DFT results

Within r²SCAN-D4/SMD//B3LYP-D4, H<sub>2</sub>PO<sub>4</sub>⁻-assisted hydrolysis of the Si–N bond in Si(NHSiH<sub>3</sub>)<sub>2</sub>(NH<sub>2</sub>)-NH<sub>2</sub> (a silicon nitride cluster model) in aqueous solution (3 added explicit waters, c(etchant) = 1 mol/L, along the associative path) (remark: this method missed its lab check) is found to have a G<sub>rel</sub> of the reactant complex (RC) at 25 °C, with the infinitely separated reactants set to zero of 13.3 kJ/mol, a first transition-state free energy referenced to the reactants at infinite separation (silicon–oxygen bond formation, 25 °C) of 32.7 kJ/mol, a G(first intermediate, adduct) − G(separated reactants) at 25 °C of -15.4 kJ/mol, a TS2 free energy referenced to the free reactants (H-transfer step, T = 25 °C) of 27.6 kJ/mol, a ΔG of the second intermediate vs. separated reactants (adduct, 25 °C) of -31.5 kJ/mol and a relative Gibbs energy of the third transition state (Si-O bond formation, 25 °C, separated reactants = 0) of 12.9 kJ/mol.
Within ωB97M-V/SMD//B3LYP-D4, silicon–fluorine bond cleavage in Si(OH)<sub>3</sub>-F by NH<sub>3</sub> under aqueous conditions (3 added explicit waters, c(etchant) = 1 mol/L, along the associative path) (remark: this method missed its lab check) is found to have a G<sub>rel</sub> of the reactant complex (RC) at 25 °C, with the infinitely separated reactants set to zero of 16.4 kJ/mol, a first transition-state free energy referenced to the reactants at infinite separation (silicon–nitrogen bond formation, 25 °C) of 35.6 kJ/mol, a Gibbs energy of the addition intermediate at 25 °C measured from the isolated reactants of 18.5 kJ/mol, a free energy of the second transition state (Si–F bond breaking) relative to the isolated reactants at 25 °C of 71.4 kJ/mol and a product-complex free energy at 25 °C, referenced to the free reactants of 67.6 kJ/mol.
Within ωB97M-V/C-PCM//B3LYP-D4, Si–N bond rupture upon H<sub>3</sub>PO<sub>4</sub> attack on the silicon nitride model compound Si(OH)<sub>3</sub>-NH<sub>2</sub> in aqueous media (2 added explicit waters, c(etchant) = 1 mol/L, along the associative path) (remark: this method missed its lab check) is found to have a G<sub>rel</sub> of the reactant complex (RC) at 25 °C, with the infinitely separated reactants set to zero of -14.7 kJ/mol, a first transition-state free energy referenced to the reactants at infinite separation (silicon–oxygen bond formation, 25 °C) of -5.5 kJ/mol, a Gibbs energy of the addition intermediate at 25 °C measured from the isolated reactants of -38.9 kJ/mol, a free energy of the second transition state (Si–N bond breaking) relative to the isolated reactants at 25 °C of -13.8 kJ/mol and a product-complex free energy at 25 °C, referenced to the free reactants of -66.8 kJ/mol.
H<sub>2</sub>F<sub>3</sub>⁻-induced splitting of Si(OSiH<sub>3</sub>)(OH)<sub>2</sub>-OSiH<sub>3</sub> (SiO<sub>2</sub> model cluster) at its Si–O bond under aqueous conditions (3 added explicit waters, c(etchant) = 1 mol/L, along the associative path) was studied in r²SCAN-D4/SMD//B3LYP-D4 (remark: this method missed its lab check), where its G<sub>rel</sub> of the reactant complex (RC) at 25 °C, with the infinitely separated reactants set to zero equals 0.0 kJ/mol, its first transition-state free energy referenced to the reactants at infinite separation (silicon–fluorine bond formation, 25 °C) equals 41.5 kJ/mol, its Gibbs energy of the addition intermediate at 25 °C measured from the isolated reactants equals 18.8 kJ/mol, its free energy of the second transition state (Si–O bond breaking and 2 hydrogen transfers) with respect to the isolated reactants at 25 °C equals 28.4 kJ/mol and its product-complex free energy at 25 °C, referenced to the free reactants equals -0.8 kJ/mol.
Within r²SCAN-D4/SMD//B3LYP-D4, the aqueous cleavage of the Si-N bond of SiH-NH at a corner of the cage Si4(NH)6, whose other corners bear H (a cluster model of silicon nitride) by acid hydrolysis with H3O⁺ (3 added explicit waters, c(etchant) = 1 mol/L, along the associative path) (remark: this method missed its lab check) is found to have a G<sub>rel</sub> of the reactant complex (RC) at 25 °C, with the infinitely separated reactants set to zero of -10.8 kJ/mol, a G(first intermediate, adduct) − G(separated reactants) at 25 °C of -23.4 kJ/mol, a ΔG‡ of the second TS (Si–N scission with H transfer, 25 °C) measured from the separated reactants of -30.6 kJ/mol and a product-complex free energy at 25 °C, referenced to the free reactants of -125.4 kJ/mol.
Si(SiH<sub>3</sub>)<sub>3</sub>-H + NH<sub>3</sub> (Si-H cleavage in water, Si cluster model) (direct reaction in 1 M etchant without forming an adduct, 3 extra explicit solvent waters) was studied in PBE0-D3(BJ)/SMD//B3LYP-D4 (remark: this method missed its lab check), where its G<sub>rel</sub> of the reactant complex (RC) at 25 °C, with the infinitely separated reactants set to zero equals 32.3 kJ/mol, its ΔG(TS1) vs. separated reactants (Si-N forms, Si-H breaks, 25 °C) equals 153.8 kJ/mol, its ΔG of the intermediate vs. separated reactants (bond broken, new group bound to the center, 25 °C) equals 145.8 kJ/mol and its product-complex free energy at 25 °C, referenced to the free reactants equals 27.1 kJ/mol.
Within LC-ωPBE-D3(BJ)/SMD//B3LYP-D4, the aqueous cleavage of the Si-N bond of Si(NH2)2(OH)-NHSiH3 (a cluster model of silicon nitride) by water (helped by H3PO4) (3 further explicit waters, etchant at 1 mol/L, associative path) (remark: this method missed its lab check) is found to have a G<sub>rel</sub> of the reactant complex (RC) at 25 °C, with the infinitely separated reactants set to zero of -14.5 kJ/mol, a G(first intermediate, adduct) − G(separated reactants) at 25 °C of -47.2 kJ/mol, a ΔG‡ of TS2 (2 H transfers) measured from the separated reactants at 25 °C of -35.3 kJ/mol, a ΔG of the second intermediate vs. separated reactants (adduct, 25 °C) of -67.9 kJ/mol, a relative Gibbs energy of the third transition state (Si-O bond formation, 25 °C, separated reactants = 0) of -33.2 kJ/mol and a Gibbs free energy of the third intermediate (adduct) relative to the separated reactants at 25 °C of -47.4 kJ/mol.
Within ωB97M-V/C-PCM//B3LYP-D4, the Ga-Sb bond-breaking step in wet etching of GaSb (modeled by the Ga(OH)<sub>2</sub>(H<sub>2</sub>O)-SbH<sub>2</sub> cluster) by liquid water (hydrolysis in pure H₂O, 3 explicit waters in addition to the reactants) (remark: this method missed its lab check; includes the metal's uptake of water; the metal may hold too few waters) is found to have a G<sub>rel</sub> of the reactant complex (RC) at 25 °C, with the infinitely separated reactants set to zero of -14.7 kJ/mol, a Gibbs free energy of the first transition state (H transfer) relative to the separated reactants at 25 °C of 104.0 kJ/mol, a ΔG of INT relative to isolated reactants at 25 °C (bond uncleaved, no new non-water ligand on the metal) of 68.6 kJ/mol, a Gibbs energy of the second transition state relative to the separated reactants (Ga-O forms and Ga-Sb breaks, 25 °C) of 70.2 kJ/mol and a product-complex free energy at 25 °C, referenced to the free reactants of 19.5 kJ/mol.
the aqueous cleavage of the Si-Si bond of SiH2(OH)-SiH2CH3 (a cluster model of carbon-doped silicon) by HF (3 further explicit waters, etchant at 1 mol/L, associative path) was studied in ωB97M-V/SMD//B3LYP-D4 (remark: this method missed its lab check), where its G<sub>rel</sub> of the reactant complex (RC) at 25 °C, with the infinitely separated reactants set to zero equals 21.5 kJ/mol, its Gibbs energy of the addition intermediate at 25 °C measured from the isolated reactants equals 61.0 kJ/mol, its Gibbs free energy of TS2 (Si–Si cleavage and H transfer) relative to the separated reactants at 25 °C equals 103.1 kJ/mol and its product-complex free energy at 25 °C, referenced to the free reactants equals -106.1 kJ/mol.
Within r²SCAN-D4/SMD//B3LYP-D4, the aqueous cleavage of the Al-N bond of Al(OH)2(H2O)-NHAl(OH)2(H2O) (a cluster model of AlN) by HO2⁻ (keeping its O-O bond) (3 further explicit waters, etchant at 1 mol/L, a path on which the metal first binds the new group) (remark: this method missed its lab check; includes the metal's uptake of water; the metal may hold too few waters; forms with a further bridge, which can be much lower, were left out) is found to have a G<sub>rel</sub> of the reactant complex (RC) at 25 °C, with the infinitely separated reactants set to zero of -58.6 kJ/mol, a Gibbs free energy of the first transition state (Al-O bond formation and 2 H transfers) relative to the separated reactants at 25 °C of -18.1 kJ/mol, a ΔG(separated reactants → intermediate) at 25 °C, with the bond still intact and a new ligand other than water on the metal of -49.4 kJ/mol, a free energy of the second transition state (Al–N bond breaking) relative to the isolated reactants at 25 °C of 3.6 kJ/mol and a product-complex free energy at 25 °C, referenced to the free reactants of -82.1 kJ/mol.
the aqueous cleavage of the Si-F bond of Si(OSiH3)3-F (a cluster model of fluorinated SiO2) by HO2⁻ (keeping its O-O bond) (3 further explicit waters, etchant at 1 mol/L, associative path) was studied in LC-ωPBE-D3(BJ)/SMD//B3LYP-D4 (remark: this method missed its lab check), where its G<sub>rel</sub> of the reactant complex (RC) at 25 °C, with the infinitely separated reactants set to zero equals 27.1 kJ/mol, its Gibbs energy of the addition intermediate at 25 °C measured from the isolated reactants equals -11.3 kJ/mol, its free energy of the second transition state (Si–F bond breaking) relative to the isolated reactants at 25 °C equals 15.5 kJ/mol and its product-complex free energy at 25 °C, referenced to the free reactants equals -2.0 kJ/mol.
Within LC-ωPBE-D3(BJ)/SMD//B3LYP-D4, the aqueous cleavage of the Si-O bond of Si(CH3)3-OSiH3 (a cluster model of a low-k organosilicate) by water (helped by NH4⁺) (3 further explicit waters, etchant at 1 mol/L, direct path with no adduct) (remark: this method missed its lab check) is found to have a G<sub>rel</sub> of the reactant complex (RC) at 25 °C, with the infinitely separated reactants set to zero of 27.9 kJ/mol, a Gibbs energy of the transition state relative to the separated reactants (Si-O forms, Si-O breaks and H transfer, 25 °C) of 122.2 kJ/mol and a product-complex free energy at 25 °C, referenced to the free reactants of 39.0 kJ/mol.
Within r²SCAN-D4/SMD//B3LYP-D4, aqueous silicon–hydrogen bond oxidation in the Si(SiH<sub>3</sub>)<sub>3</sub>–H cluster model of Si with ClO⁻ as the oxidant (stepwise oxidation mechanism, 3 additional explicit waters, etchant concentration 1 mol/L) (remark: this method missed its lab check) is found to have a G<sub>rel</sub> of the reactant complex (RC) at 25 °C, with the infinitely separated reactants set to zero of 35.1 kJ/mol, a first transition-state free energy referenced to the reactants at infinite separation (silicon–oxygen bond formation, 25 °C) of 60.0 kJ/mol, a Gibbs energy of the addition intermediate at 25 °C measured from the isolated reactants of 47.4 kJ/mol, a Gibbs energy of the second transition state relative to the separated reactants (H-O forms, Si-H breaks and O-Cl breaks, 25 °C) of 50.5 kJ/mol and a product-complex free energy at 25 °C, referenced to the free reactants of -353.6 kJ/mol.
the aqueous oxidation of the Si-H bond of Si(NH2)3-H (a cluster model of hydrogen-rich nitride or polysilazane) by HO2⁻ (stepwise oxidation mechanism, 3 additional explicit waters, etchant concentration 1 mol/L) was studied in r²SCAN-D4/SMD//B3LYP-D4 (remark: this method missed its lab check), where its G<sub>rel</sub> of the reactant complex (RC) at 25 °C, with the infinitely separated reactants set to zero equals 9.0 kJ/mol, its first transition-state free energy referenced to the reactants at infinite separation (silicon–oxygen bond formation, 25 °C) equals 33.6 kJ/mol, its Gibbs energy of the addition intermediate at 25 °C measured from the isolated reactants equals 7.5 kJ/mol, its ΔG(TS2) vs. separated reactants (O–H formation, Si–H and O–O scission, H transfer, 25 °C) equals 16.8 kJ/mol and its product-complex free energy at 25 °C, referenced to the free reactants equals -438.2 kJ/mol.
the aqueous cleavage of the Ge-Si bond of Ge(GeH3)(SiH3)(OH)-SiH3 (a cluster model of SiGe) by water (3 further explicit waters, in pure water, direct path with no adduct) was studied in r²SCAN-D4/SMD//B3LYP-D4 (remark: this method missed its lab check), where its G<sub>rel</sub> of the reactant complex (RC) at 25 °C, with the infinitely separated reactants set to zero equals 10.8 kJ/mol, its ΔG‡ relative to separated reactants (Ge-O forming, Ge-Si breaking, H transfer, 25 °C) equals 161.8 kJ/mol and its product-complex free energy at 25 °C, referenced to the free reactants equals 6.8 kJ/mol.
the splitting of SiH<sub>3</sub>-Br at the Si-Br bond by F⁻ under aqueous conditions (3 added explicit waters, c(etchant) = 1 mol/L, along the associative path) was studied in PBE0-D3(BJ)/SMD//B3LYP-D4 (remark: this method missed its lab check), where its G<sub>rel</sub> of the reactant complex (RC) at 25 °C, with the infinitely separated reactants set to zero equals 30.7 kJ/mol, its Gibbs energy of the addition intermediate at 25 °C measured from the isolated reactants equals -30.8 kJ/mol and its product-complex free energy at 25 °C, referenced to the free reactants equals -48.5 kJ/mol.
the attack of F⁻(aq) that cleaves the Y–O linkage in Y(OH)<sub>2</sub>(H<sub>2</sub>O)–OSi(OH)<sub>3</sub> (a molecular model of yttrium silicate) (with 3 extra explicit water molecules and 1 M etchant, route where the new group first attaches to the metal) was studied in ωB97M-V/C-PCM//B3LYP-D4 (remark: this method missed its lab check; includes the metal's uptake of water; the metal may hold too few waters; forms with a further bridge, which can be much lower, were left out), where its G<sub>rel</sub> of the reactant complex (RC) at 25 °C, with the infinitely separated reactants set to zero equals -89.1 kJ/mol, its first transition-state free energy referenced to the reactants at infinite separation (yttrium–fluorine bond formation, 25 °C) equals -45.2 kJ/mol, its free energy of intermediate 1 (bond not yet cleaved, new ligand other than water bound to the metal) at 25 °C with respect to the separated reactants equals -107.6 kJ/mol, its ΔG‡ of TS2 (2 H transfers) measured from the separated reactants at 25 °C equals -83.7 kJ/mol, its relative Gibbs energy ΔG of INT2 (bond uncleaved, incoming non-water group bound to the metal, 25 °C, separated reactants as zero) equals -80.8 kJ/mol and its product-complex free energy at 25 °C, referenced to the free reactants equals -45.4 kJ/mol.
OH⁻-induced splitting of SiF<sub>3</sub>-OSi(OH)<sub>3</sub> (SiO<sub>2</sub> model cluster) at its Si–O bond under aqueous conditions (3 added explicit waters, c(etchant) = 1 mol/L, along the associative path) was studied in r²SCAN-D4/SMD//B3LYP-D4 (remark: this method missed its lab check), where its G<sub>rel</sub> of the reactant complex (RC) at 25 °C, with the infinitely separated reactants set to zero equals -28.8 kJ/mol, its G(first intermediate, adduct) − G(separated reactants) at 25 °C equals -87.9 kJ/mol, its G(TS2) − ΣG(isolated reactants) for the Si–O bond-forming step at 25 °C equals -48.4 kJ/mol, its ΔG of the second intermediate vs. separated reactants (adduct, 25 °C) equals -57.5 kJ/mol, its ΔG(separated reactants → TS3, 25 °C) for Si–O cleavage coupled with 3 H transfers equals -29.7 kJ/mol and its product-complex free energy at 25 °C, referenced to the free reactants equals -80.1 kJ/mol.
the aqueous cleavage of the Si-Cl bond of SiH3-Cl by water (helped by HF) (3 further explicit waters, etchant at 1 mol/L, associative path) was studied in ωB97M-V/SMD//B3LYP-D4 (remark: this method missed its lab check), where its G<sub>rel</sub> of the reactant complex (RC) at 25 °C, with the infinitely separated reactants set to zero equals 24.1 kJ/mol, its Gibbs energy of the addition intermediate at 25 °C measured from the isolated reactants equals 23.6 kJ/mol, its free energy of the second transition state (Si–Cl bond breaking and 4 hydrogen transfers) with respect to the isolated reactants at 25 °C equals 32.5 kJ/mol and its product-complex free energy at 25 °C, referenced to the free reactants equals 6.4 kJ/mol.
Within ωB97M-V/SMD//B3LYP-D4, the aqueous cleavage of the Si-O bond of Si(OSiH3)3-OH (a cluster model of SiO2) by water (helped by H3PO4) (3 further explicit waters, etchant at 1 mol/L, associative path) (remark: this method missed its lab check) is found to have a G<sub>rel</sub> of the reactant complex (RC) at 25 °C, with the infinitely separated reactants set to zero of 15.9 kJ/mol, a Gibbs free energy of the first transition state (Si-O bond formation and 2 H transfers) relative to the separated reactants at 25 °C of 79.3 kJ/mol, a Gibbs energy of the addition intermediate at 25 °C measured from the isolated reactants of 67.1 kJ/mol, a free energy of the second transition state (Si–O bond breaking) relative to the isolated reactants at 25 °C of 68.6 kJ/mol and a product-complex free energy at 25 °C, referenced to the free reactants of 22.5 kJ/mol.
the reaction of F⁻ with the GeH(GeH<sub>3</sub>)<sub>2</sub>–H cluster model of Ge that breaks the Ge–H bond in water (no further explicit waters, etchant at 1 mol/L, direct path with no adduct) was studied in r²SCAN-D4/SMD//B3LYP-D4 (remark: this method missed its lab check; with so few waters the separated reactants lie too high, so the etchant seems too reactive), where its G<sub>rel</sub> of the reactant complex (RC) at 25 °C, with the infinitely separated reactants set to zero equals 14.1 kJ/mol and its product-complex free energy at 25 °C, referenced to the free reactants equals 110.8 kJ/mol.
the aqueous cleavage of the Si-O bond of Si(OH)3-OH by NH2OH (by its O) (3 further explicit waters, etchant at 1 mol/L, associative path) was studied in LC-ωPBE-D3(BJ)/SMD//B3LYP-D4 (remark: this method missed its lab check), where its G<sub>rel</sub> of the reactant complex (RC) at 25 °C, with the infinitely separated reactants set to zero equals 21.2 kJ/mol, its first transition-state free energy referenced to the reactants at infinite separation (silicon–oxygen bond formation, 25 °C) equals 52.4 kJ/mol, its G(first intermediate, adduct) − G(separated reactants) at 25 °C equals 39.6 kJ/mol, its TS2 free energy referenced to the free reactants (H-transfer step, T = 25 °C) equals 73.8 kJ/mol, its ΔG of the second intermediate vs. separated reactants (adduct, 25 °C) equals 72.4 kJ/mol and its product-complex free energy at 25 °C, referenced to the free reactants equals 31.3 kJ/mol.
Within PBE0-D3(BJ)/SMD//B3LYP-D4, the aqueous cleavage of the Si-Ge bond of SiH2(GeH3)-GeH3 (a cluster model of SiGe) by OH⁻ (3 further explicit waters, etchant at 1 mol/L, associative path) (remark: this method missed its lab check) is found to have a G<sub>rel</sub> of the reactant complex (RC) at 25 °C, with the infinitely separated reactants set to zero of 29.3 kJ/mol, a first transition-state free energy referenced to the reactants at infinite separation (silicon–oxygen bond formation, 25 °C) of 55.9 kJ/mol, a G(first intermediate, adduct) − G(separated reactants) at 25 °C of 28.8 kJ/mol, a Gibbs energy of the 2nd intermediate with respect to the infinitely separated reactants at 25 °C (bond ruptured, new group attached to the centre) of 24.5 kJ/mol, a G(TS3, H transfer) − G(isolated reactants) at 25 °C of 27.3 kJ/mol and a product-complex free energy at 25 °C, referenced to the free reactants of -42.7 kJ/mol.
Within ωB97M-V/C-PCM//B3LYP-D4, Si-Si bond breaking in Si(GeH<sub>3</sub>)(SiH<sub>3</sub>)(OH)-SiH<sub>3</sub> (cluster model of SiGe, etchant: HF, solvent: water) (3 added explicit waters, c(etchant) = 1 mol/L, along the associative path) (remark: this method missed its lab check) is found to have a G<sub>rel</sub> of the reactant complex (RC) at 25 °C, with the infinitely separated reactants set to zero of 22.3 kJ/mol, a Gibbs free energy of the first transition state (Si-F bond formation and 2 H transfers) relative to the separated reactants at 25 °C of 64.8 kJ/mol, a Gibbs energy of the addition intermediate at 25 °C measured from the isolated reactants of 58.0 kJ/mol, a G(TS2) − G(separated reactants) for Si–Si breaking with 2 H transfers at 25 °C of 105.1 kJ/mol and a product-complex free energy at 25 °C, referenced to the free reactants of -84.4 kJ/mol.